{"compound": "4H-SiC", "space_group": "P6_3mc, #186", "system": "Na substituting for Si, 4H structure, k site of the Si sublattice, charge state 0, 2S = 3", "method": "PBEsol (partly with r²SCAN force constants) + T-matrix", "remark": "not checked against measurements; leaves out scattering by the defect's spin or reorientation; the change in the bonds probably reaches beyond the atoms calculated; from a small supercell, whose images affect the defect strongly", "frequency of the lowest phonon-scattering resonance, sharp or broad, determined from scattering phase shifts [THz]": 4.9}
{"compound": "hydroxylated monoclinic HfO2(-111), with 2.3 terminal OH and 2.3 bridging OH per nm²", "system": "reaction O-H* + O-Mg(OH)* → (O)2Mg* + H2O (condensation; following O-H* + MgCp2 → O-Mg(C5H5)* + CpH and then O-Mg(C5H5)* + H2O → O-Mg(OH)* + CpH; the grafted Mg is bonded to two O and one OH of the surface), cell area 1.31 nm²", "method": "r²SCAN+rVV10", "calculated energy gap of the unreacted thin slab including surface states [eV]": 4.82, "calculated band gap of the thin slab at the transition state (surface states included) [eV]": 4.28, "calculated post-reaction bandgap of the thin slab with surface states included and any volatile product desorbed [eV]": 4.01}
{"compound": "AlH(CH3)/CoAl(110) adsorption system (Al/Co-terminated, 14.3 Al/nm² preadsorbed)", "system": "supercell area of 0.91 nm²", "method": "rev-vdW-DF2", "net atoms-in-molecules (AIM) charge of the adsorbate [e]": -0.39, "ΔΦ_ads [eV]": 0.03, "maximum harmonic vibrational wavenumber of the adsorbate [cm-1]": 3022}
{"compound": "GeS2 with an amorphous structure", "system": "one H2O molecule, at the top of the barrier in one periodic cell's bottleneck, closest contact 2.76 Å between H of the gas and S of the glass, opening centred 2.97 Å from the nearest atom of the undisturbed structure", "method": "r²SCAN+rVV10", "remark": "a learned potential made the glass; what the saddle joins is unconfirmed; the top is approximate, as no saddle converged", "highest harmonic frequency of the guest (host atoms fixed) [cm-1]": 3850, "2nd highest harmonic eigenfrequency of the guest with the glass immobilised [cm-1]": 3750, "guest harm. vib. freq. (3rd highest, glass fixed) [cm-1]": 1590, "4th highest harmonic frequency of the guest (host atoms fixed) [cm-1]": 200, "5th highest harmonic frequency of the guest (host atoms fixed) [cm-1]": 150, "6th highest harmonic frequency of the guest (host atoms fixed) [cm-1]": 140}
{"compound": "reaction Si3H8* → SiH3SiH2SiH2* + H* on Si-terminated tetragonal MoSi2(112) precovered with 4.0 PF3 per nm²", "system": "supercell area of 1.24 nm²", "method": "harmonic transition-state theory on optB88-vdW//rev-vdW-DF2", "remark": "the same calculation in rev-vdW-DF2 missed its lab check on clean surfaces' barriers; the layer has a lower arrangement that the search missed; the surface itself rearranges; counts from the reactant's rearranged layer; the top may be too high, as its layer is in a higher form than the reactant's; the search may have missed a lower arrangement of the layer", "common logarithm of the reaction probability per surface collision from the gas phase at 300 °C, layer blocking not included": -3.1}
{"compound": "Al2Au", "space_group": "Fm-3m, #225", "system": "Na substituting for Al, chemical potentials bounded by the elemental phases or spontaneous vacancy formation, competing compounds not considered", "method": "r2SCAN meta-GGA", "remark": "not checked against measurements", "defect formation energy of dissolved Na, Au-rich chemical potentials, bulk Na reference [eV]": 0.55, "defect formation energy of dissolved Na, Al-rich chemical potentials, bulk Na reference [eV]": 1.28}
{"compound": "amorphous In-Ga oxide (In:Ga = 2:1)", "system": "Ga atom (with a share of the trapped electrons; neighbours O at 1.86, 1.87 and 1.99 Å; nearest metal In at 2.64 Å; 4.09 Å from the defect) at interstitial H (charge -1; as a hydroxyl; nearest metals In at 2.5 Å, Ga at 2.6 Å, In at 2.6 Å, In at 2.7 Å and In at 3.3 Å)", "method": "LAK on r²SCAN geometries", "remark": "such values missed their lab check; a learned potential made the glass; metals trap two of the electrons, and in HSE06 such forms are almost never as stable as charge +1; the sign means little, as η is near 1", "⁷¹Ga quadrupolar coupling constant C_Q [MHz]": -30.6, "EFG tensor asymmetry": 0.90}
{"compound": "an In vacancy near the interface of pseudomorphic In0.5Ga0.5As on InP(001)", "system": "6.7 Å into the InP from interface 1, at a site bonded to 4 P", "method": "HSE06 hybrid DFT", "remark": "one site in one model; one charge is only metastable; the defect moves or rebonds away from this site; this method missed its lab check", "+1/-3 CTL relative to the In0.5Ga0.5As VBM [eV]": 0.61, "E_C − E_t (+1/-3, In0.5Ga0.5As) [eV]": -0.10, "+1/-3 CTL relative to the InP VBM [eV]": 1.07, "E_C − E_t (+1/-3, InP) [eV]": 0.25}
{"compound": "a-Si3N4 with 4.3 NH2/nm² and 4.3 NH/nm²", "system": "etch step (*N)2SiF2 + HF(g) → (*N)SiF3 + *NH (HF breaking the Si-N back bond, with a neighbouring group of the surface as the proton's relay; once the site has reacted with 1 HF), at the Si atom initially bonded to two F (1.59, 1.60 Å) and two N (1.72, 1.73 Å), 1.73 Å bond cleaved, 1.16 nm² surface cell", "method": "transition-state theory on rev-vdW-DF2//r²SCAN+rVV10", "remark": "r2SCAN+rVV10 missed its lab check on barriers; its edge-sharing tetrahedra may be unusually reactive; one patch of a glass that a learned potential made; one site of one small amorphous model; the surface is metastable, as it has a lower form", "decadic logarithm of the barrier-crossing frequency per vacant site in s⁻¹ from the gas at 1 Torr and 250 °C": -0.2, "decadic logarithm of the barrier-crossing frequency per vacant site in s⁻¹ from the gas at 1 Torr and 600 °C": 1.3, "log base 10 of the per-second reaction rate constant of the adsorbed species at 25 °C": -5.1, "log base 10 of the per-second reaction rate constant of the adsorbed species at 250 °C": 2.9, "log base 10 of the per-second reaction rate constant of the adsorbed species at 600 °C": 7.1}
{"compound": "the reaction NiCl2* + SiCl3* → NiCl* + SiCl4* on Ni/Si-terminated NiSi(010) (axes b < a < c)", "method": "rev-vdW-DF2", "remark": "this method missed its lab check; the top lies below the separated reactants or products", "activation barrier with respect to the separately adsorbed reactants [eV]": 0.56}
{"compound": "WSe2 multilayer (6 layers, AbA/BcB/AbA/BcB/CaC/BcB stacking, bottom to top)", "system": "bottom-up stacking notation, uppercase anions", "method": "rev-vdW-DF2", "remark": "not checked against measurements", "mean electrostatic potential at the atomic positions in layer 2 referenced to that in layer 1 (bottom layer counted first) [mV]": -40.9, "mean electrostatic potential at the atomic positions in layer 3 referenced to that in layer 2 (bottom layer counted first) [mV]": 50.5, "mean electrostatic potential at the atomic positions in layer 4 referenced to that in layer 3 (bottom layer counted first) [mV]": -52.1, "mean electrostatic potential at the atomic positions in layer 5 referenced to that in layer 4 (bottom layer counted first) [mV]": -51.7, "mean electrostatic potential at the atomic positions in layer 6 referenced to that in layer 5 (bottom layer counted first) [mV]": 41.0}
{"compound": "amorphous SiO2 with 4.1 OH per nm²", "system": "band of the Si-O stretch of OH bonded to Si (mixed with the bend of OH bonded to Si; motion of the slab's own bonds; the higher in wavenumber of 2 such; one mode per cell) at the reacting site before the step O-H* + SiMe3(NEt2) → O-SiMe2(NEt2)* + CH4, 1.5 nm² cell", "method": "DFT (PBEsol)", "remark": "not checked against measurements; one small patch, and a learned potential made the glass; rough, from few k-points", "sum of the two in-plane components of the infrared intensity per cell [km/mol]": 41}
{"compound": "(010)-oriented monoclinic HfO2 between two (001)-oriented TiN electrodes", "system": "O atom (bonded to 1 Mg at 2.05 Å and 3 Hf at 2.11 to 2.19 Å; bonded to the added Mg; 4.3 Å into the monoclinic HfO2(010) from the electrode's outer plane) at Mg on Hf's site (3.2 Å into the monoclinic HfO2(010) from the electrode's outer plane) in a stack", "method": "PBEsol ΔSCF on r²SCAN geometries", "remark": "atoms' shifts narrowly missed their lab check; one small model of the interface; the stack has a lower, rebuilt form", "change in the same atom's O 1s binding energy on introducing the defect [eV]": -0.26, "contribution of initial-state effects to the oxygen 1s XPS shift compared with the same atom without the defect [eV]": -0.42, "final-state contribution to the O 1s core-level shift relative to the same atom without the defect [eV]": 0.16}
{"compound": "P on Si's site with added H near the interface of HfO2/SiO2 on Si(001)", "system": "7.2 Å into the silicon from its upper (001) interface with SiO2 (interface 1)", "method": "HSE06 hybrid DFT", "remark": "one site in one model; the passivant doesn't stay bonded at the defect", "total spin moment in charge state 0 [Bohr magnetons]": 0.00}
{"compound": "gaseous SnCl", "system": "name: tin monochloride", "method": "G0W0@ωB97X-D3(BJ)//ωB97X-D3(BJ)", "remark": "not checked against measurements", "ionization energy of occupied level 7, counted from the highest, degenerate levels grouped [eV]": 15.4, "ionization energy of occupied level 8, counted from the highest, degenerate levels grouped [eV]": 24.3}
{"compound": "amorphous indium gallium zinc oxide with an atomic ratio of In:Ga:Zn = 2:3:1", "system": "O atom (of a hydroxyl; neighbours Zn at 2.05 Å (which has 4 O), In at 2.16 Å (4 O); H at 0.968 Å; 0.97 Å from the defect) at interstitial H (charge -1; as a hydroxyl; nearest metals Zn at 2.4 Å, Zn at 2.5 Å, In at 2.6 Å, Ga at 2.9 Å and Ga at 3.3 Å)", "method": "HSE06 ΔSCF on r²SCAN geometries", "remark": "a learned potential made the glass; metals trap two of the electrons, and in HSE06 such forms are almost never as stable as charge +1; includes a lasting rearrangement of the glass; without the cell's charged background, about 0.2 eV higher per unit of positive charge", "O 1s chemical shift in binding energy, referenced to the average of all O sites in the defect-free film [eV]": 0.48}